## amorphous Al2O3 with 7.2×10¹⁴ OH/cm², MoO2Cl2 adsorbed on a full inhibitor layer of HCOOH (bound by HCOOH + OH* → CHO2* + H2O; 4.5 per nm²), 1.11 nm² periodic slab model
r²SCAN+rVV10 results
remark: one patch of a glass that a learned potential made; the slab has a lower form
shortest distance from the molecule's Mo to an inhibitor's O: 2.24 Å
precursor Mo height above the top non-hydrogen atom of the undisturbed layer: 0.6 Å
net Bader charge of the adsorbed molecule: -0.09 e

## amorphous Si3N4 with surface densities of 4.3 NH2 and 4.3 NH per nm², MoOF4 adsorbed on a full inhibitor layer of acetylacetone (enol) (bound by Hacac + NH2* → C5H7O2* + NH3; 3.4 per nm²), less one molecule per cell,, 1.16 nm² periodic slab model
r²SCAN+rVV10 results
remark: one patch of a glass that a learned potential made; the slab has a lower form
shortest distance from the molecule's Mo to an inhibitor's O: 2.22 Å
precursor Mo height above the top non-hydrogen atom of the undisturbed layer: 0.4 Å
net Bader charge of the adsorbed molecule: -0.15 e